formula  symmetry  system  method  remark  result
SrTiO₃ in the cubic Pm-3m structure with 12.5% of the Sr atoms replaced by La (2.1×10²¹ cm⁻³)  -  periodic dopants in charge state q = 0, undoped lattice parameters from r2SCAN, w/o SOC  LAK on r2SCAN geometries  the same calculation in HSE06 missed its lab check; forms that distort the whole host were lower  Fermi level position with respect to the valence band edge (E_F − E_v) 2.933 eV; optical effective mass of electrons m*_opt 0.846 m_0; intraband plasma frequency 1.85 eV
beta-gallium sesquioxide  C2/m  Ge_Ga–F_O pair, charge 0, on the O site with 3 Ga at 1.84 to 1.94 Å and the Ga site with 4 O at 1.84 to 1.87 Å, atom: F with 2 Ga at 1.84 to 1.93 Å and 1 O at 2.38 Å, part of the defect  PBEsol ΔSCF on r2SCAN geometries  such values missed their lab check, which had only other elements  F 1s core-level binding energy shift relative to substitutional F on the O site in charge state +1 -1.16 eV
ZnTe (F-43m) with Na on 6.25% of the Zn sites (1.1×10²¹ cm⁻³)  -  periodic array of neutral dopants, at the undoped r2SCAN+rVV10 lattice, no spin-orbit coupling  TASK on r2SCAN geometries  not checked against measurements  rms hole–impurity matrix element times supercell volume at momentum transfer 0.73 Å⁻¹, 0.23 eV from the band edge 64 eV Å³
cubic calcium difluoride  -  Fᵢ, total magnetic moment 0 μB for q = +1 and 1 μB for q = 0  HISS  the spin is unsure; may be a broken-symmetry spin state; such values missed their lab check  classical (Franck-Condon) emission energy for radiative electron capture at charge +1 6.17 eV; Franck-Condon photoionization energy for hole release from charge +1 4.43 eV
Mn at the Mo(110)/TaN(0001) coincidence interface with N-terminated WC-type TaN  -  areal solute density 1/1.05 nm⁻², commensurate 15:14 surface cells, θ = 0.4°, ε(TaN) = 1.4%, -0.7%  r2SCAN meta-GGA  this method missed its lab check; an idealized interface, with no sites tried inside the TaN; the fracture surfaces are metastable  Rice-Wang change in cleavage work per impurity atom (negative when embrittling), impurity left on the TaN side of the cleaved interface -1.65 eV; ΔW_sep/A, solute on the TaN fracture surface -0.25 J m⁻²
reactant complex of the gas-phase ligand exchange Rh(EtCp)(CO)2 + AlCl3 → RhCl(CO)2 + Al(EtCp)Cl2  -  multiplicity = 1  PBE0-D3(BJ)//ωB97X-D3(BJ)  not checked against measurements  ΔH(298 K) relative to separated reactants -115.8 kJ mol⁻¹
Mo(110) (clean surface)  -  ordered monolayer of the carboxylic acid C7H5F9O2 (R-COOH → RCOO* + ½ H2, R = 1H,1H,2H,2H-perfluorohexyl), packing density 3.58 molecules/nm², 1 per supercell  rev-vdW-DF2  this kind of calculation missed its lab check; a carboxylate has bent over, and binds through its carbon too  monolayer thickness (top atom of the uncoated surface to top atom of the molecules, excluding H) 9.5 Å
reaction Ir(cyclo[CCH₂CH₂CHCHCH₂CH₂CH])* → Ir* + cyclo[CCH₂CH₂CHCHCH₂CH₂CH]* on Ir(211) precovered with 3.7 O per nm²  -  A = 1.09 nm²  RPBE//rev-vdW-DF2  this method puts whole depositions too far uphill  ΔE_r (each adsorbed species calculated separately) 1.36 eV